DFT results

bare (101) surface of anatase TiO₂, surface Ti atom (bonded to 5 O, and to N of the adsorbate; 0.7 Å below the adsorbate-free surface's top heavy atom) beside the adsorbed product of the step Hf(NMe2)3* → Hf(NMe2)2* + NMe2* (earlier: Hf(NMe2)4 dissociates at its bond to NMe2), adsorbed at an areal density of 0.86/nm² by PBEsol ΔSCF on r2SCAN+rVV10 geometries (remark: its lab check passed, but had no case like this; the product may have lower forms; less sure, as electrons probably drifted into a level that the hole pulls down; less sure for a transition metal in a compound) → core-level Ti 2p3/2 binding-energy shift (relative to the substrate's own line) -0.46 eV
amorphous In-Ga-Zn-O (In:Ga:Zn = 1:2:1), Zn atom (neighbours O at 1.90, 1.93, 2.01 and 2.13 Å; nearest metal Ga at 2.96 Å; 6.19 Å from the defect) at an O vacancy holding one H (charge 0; as H on metal; the missing O was bonded to 1 In and 2 Ga; nearest metals Ga at 1.8 Å, Ga at 2.3 Å, Ga at 3.1 Å, In at 3.4 Å and Ga at 3.5 Å) by HSE06 on r2SCAN geometries (remark: a learned potential made the glass; this form is never the stable one in HSE06) → net s spin on the atom (in its PAW sphere) 0.003 electrons, net p spin on the atom (in its PAW sphere) 0.003 electrons, net d spin on the atom (in its PAW sphere) 0.002 electrons